| formula | space group | case | functional | result |
|---|---|---|---|---|
| ScIn5Se3S6 | P63cm | carriers: electrons | HSE06 hybrid DFT | electron mass in HSE06, in the lightest direction 0.33 mₑ; electron mass in HSE06, in the heaviest direction 2.01 mₑ; assured density-of-states mass of the electrons in HSE06 1.47 mₑ; complexity factor of the electrons in HSE06 5.8; assured complexity factor of the electrons in HSE06 5.8; least vertical distance from the electrons' band to the next, near its edge, in HSE06 0.00 eV |
| MgTeS3 | P63 | - | r²SCAN+rVV10 | formation energy -0.59 eV/atom |